* Ba4O3F (space group #221): SevenNet-0 (machine-learned potential) speed of sound (longitudinal, polycrystalline) 4.042 km/s, speed of sound (shear waves, polycrystal) 2.158 km/s, Debye temperature from elastic constants 253.1 K
* CuAgHgI4 (space group #82): GFN1-xTB (tight binding) speed of sound (longitudinal, polycrystalline) 2.072 km/s, speed of sound (shear waves, polycrystal) 1.205 km/s, Debye temperature from elastic constants 121.0 K
* Hf3Ag2AuZn6 (space group #71): hybrid DFT (HSE06) speed of sound (longitudinal, polycrystalline) 3.827 km/s, speed of sound (shear waves, polycrystal) 1.840 km/s, Debye temperature from elastic constants 241.2 K
* Cs2SnCl4IBr (space group I4mm): PBEsol+D3(BJ)-ATM speed of sound (longitudinal, polycrystalline) 2.502 km/s, speed of sound (shear waves, polycrystal) 1.373 km/s, Debye temperature from elastic constants 144.5 K
* MgBeSn2P2As2 (space group P1): DFT (PBEsol) speed of sound (longitudinal, polycrystalline) 4.966 km/s, speed of sound (shear waves, polycrystal) 2.735 km/s, Debye temperature from elastic constants 318.0 K
* Rb2Sc2F4BrCl3 (space group #107): DFT (PBEsol) speed of sound (longitudinal, polycrystalline) 4.863 km/s, speed of sound (shear waves, polycrystal) 2.703 km/s, Debye temperature from elastic constants 313.9 K
* Al4GaN3O3 (space group #25): hybrid DFT (HSE06) speed of sound (longitudinal, polycrystalline) 8.024 km/s, speed of sound (shear waves, polycrystal) 4.448 km/s, Debye temperature from elastic constants 653.1 K
* Ta5V (space group Cmmm): DFT (PBEsol) speed of sound (longitudinal, polycrystalline) 4.311 km/s, speed of sound (shear waves, polycrystal) 2.024 km/s, Debye temperature from elastic constants 264.0 K
* ZrMoGe2Si2 (space group #12): DFT (PBEsol) speed of sound (longitudinal, polycrystalline) 6.556 km/s, speed of sound (shear waves, polycrystal) 4.005 km/s, Debye temperature from elastic constants 527.0 K
* Sr5MgSeS5 (space group Cm): DFT (PBEsol) speed of sound (longitudinal, polycrystalline) 5.065 km/s, speed of sound (shear waves, polycrystal) 2.944 km/s, Debye temperature from elastic constants 330.0 K
* PdPt2In3 (space group P-3m1): DFT (PBEsol) speed of sound (longitudinal, polycrystalline) 3.568 km/s, speed of sound (shear waves, polycrystal) 1.233 km/s, Debye temperature from elastic constants 161.1 K
* AgAlTeSe (space group #6): DFT (PBEsol) speed of sound (longitudinal, polycrystalline) 3.567 km/s, speed of sound (shear waves, polycrystal) 1.706 km/s, Debye temperature from elastic constants 190.2 K